DFT results

- TiICl₃ [P2₁/m]: r²SCAN+rVV10 calculated band gap 2.03 eV
- LaRhCu2 [Pmmn]: r²SCAN reflectance (450 nm) 50 %, reflectance (550 nm) 51 %, reflectance (633 nm) 52 %, reflectance (650 nm) 53 %
- FeCoPd₄ [C2/m]: r²SCAN states at the Fermi level per eV per atom of its element (Fe 3d) 0.51, states at the Fermi level per eV per atom of its element (Co 3d) 0.68, states at the Fermi level per eV per atom of its element (Pd 4d) 0.26
- Cu5Zn2Ga2 [C2/m]: r²SCAN plasma frequency 7.05 eV, rms Fermi velocity 9.73 ×10⁵ m/s, resistivity times mean free path 10.1 ×10⁻¹⁶ Ω m², lowest plasma frequency 6.10 eV, highest plasma frequency 7.91 eV, resistivity times mean free path along best axis 8.39 ×10⁻¹⁶ Ω m²
- HfZrSe6 [Pm]: r²SCAN+rVV10 quadrupole coupling size (Zr) 3.60 MHz, highest NQR line (Zr) 1.04 MHz
- cubic perovskite SrFeO₃ [Pm-3m]: HSE06 calculated gap of one spin 1.85 eV
- C₁₄H₁₀N₂O [P-1]: r²SCAN+rVV10 mean Bader basin volume (C) 10.4 Å³, mean Bader basin volume (H) 5.9 Å³, mean Bader basin volume (O) 17.3 Å³, mean Bader basin volume (N) 15.1 Å³
- Mg2TiTa2O8 [C2/c]: r²SCAN+U quadrupole coupling size (Ti) 30.1 MHz, highest NQR line (Ti) 6.12 MHz, field gradient Vzz (Ta) 14.3 ×10²¹ V/m², field gradient's asymmetry (Ta) 0.53, quadrupole coupling size (Ta) 1099 MHz, highest NQR line (Ta) 229 MHz
- MgAuGa [F-43m]: r²SCAN interband ε2 (0.5 eV) 15, interband ε2 (0.75 eV) 17, interband ε2 (1 eV) 39, interband ε2 (1.25 eV) 32, interband ε2 (1.5 eV) 17, interband ε2 (2 eV) 5.4
- Pm₂GeCl₂ [R-3m]: r²SCAN+rVV10 electron mass (in the ab plane) 0.22 m_e, electron mass (along c) 3.2 m_e
- Mg₃Au₄Sn [Im-3m]: r²SCAN electrons per atom (filled shells, Au 5d) 9.8, band centre from the Fermi level (filled shells, Au 5d) -5.18 eV, electrons per atom (filled shells, Sn 5s) 1.7, band centre from the Fermi level (filled shells, Sn 5s) -7.90 eV, electrons per atom (filled shells, Sn 5p) 3.2, band centre from the Fermi level (filled shells, Sn 5p) -4.52 eV
- Tl2FeP2O6 [C2/m]: r²SCAN+U net moment 0.00 μB/atom
- BaRhAuBi₂ [P2₁/m]: HSE06 calculated band gap 0.00 eV
- Fe₂Ge [I4/mmm]: r²SCAN site moments (Fe) 2.73 μB, site moments (Ge) -0.05 μB
- LaAg(SeO₄)₂ [P-1]: r²SCAN electron mass (at 27° from the normal to the bc plane) 0.49 m_e, electron mass (at 30° from b) 0.52 m_e, electron mass (at 18° from the normal to the ab plane) 0.55 m_e
- SrIn₅Ga₂ [Immm]: r²SCAN interband ε2 (3 eV) 12, interband ε2 (5 eV) 2.3
- Ca₃Sc₂Bi₄ [C2/m]: r²SCAN+rVV10 interband ε2 (0.5 eV) 2.8, interband ε2 (0.75 eV) 3.4, interband ε2 (1 eV) 8.0, interband ε2 (1.25 eV) 13, interband ε2 (1.5 eV) 16, interband ε2 (2 eV) 15
- MgPuO4 [P21/c]: HSE06 calculated least direct gap 2.20 eV
- CuMn₄AlSe₈ [F-43m]: r²SCAN volume 21.3 Å³/atom
- MoFe₃Ir₁₂ [P4/mmm]: r²SCAN states at the Fermi level per eV per atom of its element (Mo 4d) 0.65, states at the Fermi level per eV per atom of its element (Fe 3d) 0.56, states at the Fermi level per eV per atom of its element (Ir 5d) 0.73
- Li₂Cr₂TiS₆ [C2/m]: r²SCAN mean electron mass 3.20 m_e
- LaIrCuIn₅ [Imm2]: r²SCAN interband ε2 (0.5 eV) 46, interband ε2 (0.75 eV) 40, interband ε2 (1 eV) 45, interband ε2 (1.25 eV) 38, interband ε2 (1.5 eV) 30, interband ε2 (2 eV) 23
- V₃C₂ [Cmcm]: r²SCAN interband ε2 (3 eV) 17, interband ε2 (5 eV) 10
- Cs₅FeO₄ [P2₁/c]: r²SCAN+U+rVV10 bulk over shear modulus 2.55, longitudinal sound speed 2.87 km/s, transverse sound speed 1.46 km/s, mean sound speed 1.63 km/s, Debye temperature 166 K, minimum lattice thermal conductivity 0.37 W/(m K)